DFT results

Compound  Space group  Case  Functional  Remark  Total spin moment per cell [μ_B]  Maximum site-projected spin moment [μ_B]
rhombohedral Sr₃CoRuO₆  R3̄c, no. 167  substitutional iron impurity at the ruthenium site, 1/4 substitution  DFT-PBEsol  doubtful: the moment doesn't fit the electron count, so bands are partly filled on this k-mesh  16.57  2.574
TlSe-type In₀.₅Ga₀.₅Te  I4/mcm, no. 140  substitutional nickel impurity at the gallium site, 1/8 substitution  DFT (LDA)  doubtful: the moment doesn't fit the electron count, so bands are partly filled on this k-mesh  1.865  0.830
4H-silicon carbide  -  substitutional silver impurity at the silicon site (site 1 of 2), 1/16 substitution  DFT-r2SCAN  doubtful: the moment doesn't fit the electron count, so bands are partly filled on this k-mesh  1.433  0.226
CuPS3  P42/mnm  Pt substituting for Cu, 12.5% Pt  DFT-HSE06  -  1  0.399